DFT results

Crystal	Symmetry	System	Functional	Calculated bandgap [eV]
Ba$_{5}$Te$_{3}$SSe	Cm	shear strain of +1.8% between the [001] and [010] directions	HSE	2.34